DFT results

r2SCAN meta-GGA run on hexagonal Ni₂Zn₃Sn₂ (P6₃/mmc) finished: absorption of a small sphere in water (400 to 700 nm) = 15 μm²/μm³, absorption of a small sphere in water (700 to 1350 nm) = 5.7 μm²/μm³
r2SCAN+rVV10 run on orthorhombic ZnInSnSe₄ (Imma) finished: absorption of a small sphere in water (400 to 700 nm) = 5.2 μm²/μm³, absorption of a small sphere in water (700 to 1350 nm) = 3.3 μm²/μm³